bare Au(111), ordered monolayer of the thiol C6H5F9S (R-SH → RS* + ½ H2, R = 1H,1H,2H,2H-perfluorohexyl), 2.75 molecules per nm², 1 per cell
functional: BEEF-vdW on rev-vdW-DF2 geometries
remark: not checked against measurements; without the herringbone reconstruction
work function of the uncoated surface: 5.37 eV

a-Ga-Zn-O (cation ratio Ga:Zn = 5:1), Ga atom (neighbours O at 1.81, 1.86, 1.94 and 2.18 Å; H at 1.68 Å; nearest metal Ga at 2.95 Å; 1.68 Å from the defect) at an O vacancy holding two H (charge +2; as one H on metal and a hydroxyl; the missing O was bonded to 3 Ga; nearest metals Ga at 1.9 Å, Ga at 2.0 Å, Ga at 2.1 Å, Zn at 3.0 Å and Ga at 3.1 Å)
functional: LAK on r²SCAN geometries
remark: such values missed their lab check; a learned potential made the glass
quadrupole coupling C_Q of ⁷¹Ga: -26.3 MHz
field-gradient asymmetry η: 0.21

Ni (No. 225), (465) face, unreconstructed, vicinal to (111)
functional: LDA on rescaled PBEsol geometries
remark: not checked against measurements
work function: 5.27 eV
experimental value: Ni (Fm-3m): work function = 5.03 eV (Richardson value with A = 1380 A/cm2K2, thermionic emission)

interstitial H in amorphous Sn-Zn oxide (Sn:Zn = 1:2), 154-atom sample no. 3
functional: r²SCAN + transition-state theory
remark: a learned potential made the glass; the activation energy is too high, to judge by measurements on In-Ga-Zn oxides
log10 of the defect's diffusivity in cm²/s (at 100 °C, Fermi level at the conduction band minimum, with trapping at charge -1): -16.3
log10 of the defect's diffusivity in cm²/s (at 200 °C, Fermi level at the conduction band minimum, with trapping at charge -1): -13.1
log10 of the defect's diffusivity in cm²/s (at 300 °C, Fermi level at the conduction band minimum, with trapping at charge -1): -11.1
log10 of the defect's diffusivity in cm²/s (at 400 °C, Fermi level at the conduction band minimum, with trapping at charge -1): -9.7

aqueous cleavage of the Ge-O bond of GeH2(GeH3)-OH (a cluster model of germanium) by F⁻, 3 further explicit waters, etchant at 1 mol/L, associative path
functional: PBE0-D3(BJ)/SMD//B3LYP-D4
remark: this method missed its lab check; the change with temperature is unreliable; rough, as its top isn't a saddle
log10 of the Eyring rate per bond in s⁻¹ (80 °C, 1 mol/L of etchant): -0.8

m-ZrO2, Os-on-Zr substitution, charge +3, spin 1/2, about C1 symmetry, nucleus: Os with 7 O at 1.82 to 2.20 Å, part of the defect and with the most spin
functional: DD-PBE0 on HSE06 geometries
remark: transition-metal guests' couplings missed their lab check; much of the isotropic part may be the PAW potential's error; the PAW potential made test molecules' isotropic parts too large; the orbital term is left out, and may be large; the isotropic part lacks core polarization
isotropic ¹⁸⁹Os hyperfine coupling a: -301 MHz

WC (No. 187), WC-type structure, in tension along [0001], other stresses relaxed
functional: r²SCAN
remark: past the first instability in r2SCAN
distance between the W-C neighbours that the load stretches most (at 30% tensile strain): 2.446 Å
distance between the W-C neighbours that the load stretches most (at 32.5% tensile strain): 2.469 Å
distance between the W-C neighbours that the load stretches most (at 35% tensile strain): 2.491 Å

a-In-Zn-O (cation ratio In:Zn = 1:5), O atom (of a hydroxyl; neighbours Zn at 1.97 Å (which has 5 O), Zn at 2.05 Å (5 O), Zn at 2.09 Å (5 O); H at 0.969 Å; 0.97 Å from the defect) at interstitial H (charge +1; as a hydroxyl; nearest metals Zn at 2.4 Å, Zn at 2.5 Å, Zn at 2.5 Å, Zn at 2.6 Å and Zn at 2.6 Å)
functional: r²SCAN
remark: such values missed their lab check; a learned potential made the glass; includes a lasting rearrangement of the glass
quadrupole coupling C_Q of ¹⁷O: -6.63 MHz
field-gradient asymmetry η: 0.11